Calculated properties

We ran ωB97X-D3(BJ) on the TiClI3 + HCl → TiCl2I2 + HI TS (protolysis, gas phase) (singlet path) and found that its r(Ti–I) for the bond being broken is 2.85 angstrom, its Mayer bond order (MBO) of the Ti–I bond being broken is 0.65, its r(H–Cl) for the bond being broken is 1.59 angstrom, its Mayer bond order (MBO) of the H–Cl bond being broken is 0.39, its incipient Ti–Cl bond distance is 2.41 angstrom and its Mayer bond order of the forming Ti-Cl bond is 0.73.
When the protonolysis reaction Ti(NH2)3I(g) + NH3(g) → Ti(NH2)4(g) + HI(g) is calculated with ωB97X-D3(BJ), the bond length r(Ti–I) (reactant 1, reacting bond) is 2.59 angstrom, the MBO of the reacting Ti–I bond in reactant 1 is 0.99, the Hirshfeld partial charge on the Ti atom of the first reactant is 0.49 e, the length of the reacting H–N bond in the second reactant is 1.01 angstrom and the H-N Mayer BO (reacting bond, reactant 2) is 1.00.
We ran ωB97X-D3(BJ) on the bimolecular gas-phase exchange TiH2I2 + SiH4 → TiH3I + SiH3I and found that its bond length r(Ti–I) (reactant 1, reacting bond) is 2.50 angstrom, its MBO of the reacting Ti–I bond in reactant 1 is 1.24, its Hirshfeld partial charge on the Ti atom of the first reactant is 0.34 e, its length of the reacting Si–H bond in the second reactant is 1.48 angstrom, its Si-H Mayer BO (reacting bond, reactant 2) is 0.96 and its silicon partial charge in reactant 2 (Hirshfeld scheme) is 0.29 e.